Computed values

compound	system	method	remark	Fermi level position above the Al0.25Ga0.75N VBM where the stable charge state changes between +2 and 0 [eV]
V_O near the Al2O3/Al0.25Ga0.75N(0001) interface	interface 2 between Al0.25Ga0.75N (N face, (000-1)) and amorphous Al2O3, 3.9 Å into the Al2O3, 4 Al nearest neighbours	HISS	one site in one model; the glass itself may hold the carrier; a lower structure may be missing; the same calculation in HSE06 missed its lab check	4.52